Calculated properties

- LiAgCl2 in R-3m, -1% uniaxial strain along [0001]: PBE+D3(BJ) electron effective mass 0.38 m₀
- YSc6InN8 in C2/m, -1.5% (001) biaxial strain: DFT (PBEsol) (remark: doubtful: the gap is so narrow that the bands may be inverted) electron effective mass 0.24 m₀
- ordered Rb0.5K0.5H in P4/mmm: PBE+SOC electron effective mass 0.47 m₀
- ordered SnS1.5Se0.5 in Imm2, +2.4% axial strain along [100] at fixed cross-section: DFT (r2SCAN) electron effective mass 0.42 m₀
- YIn2AlO6 in R3, using the ScIn2AlO6 cell parameters: DFT (LDA) electron effective mass 0.33 m₀
- α-quartz silicon(IV) oxide: GLLB-SC electron effective mass 0.54 m₀; vs lab value: SiO2 (amorphous): electron mass 0.5 m_e (film, tunnelling effective mass, thermally grown thin oxide, Fowler-Nordheim tunnelling)
- Pd3Nb2Se8 in Pbam, at 6 GPa: TPSS (remark: doubtful: the gap is so narrow that the bands may be inverted) electron effective mass 0.46 m₀
- Al4AsSb3 in Cm, -0.75% biaxial strain in the (010) plane: DFT (PBEsol) (remark: doubtful) electron effective mass 0.26 m₀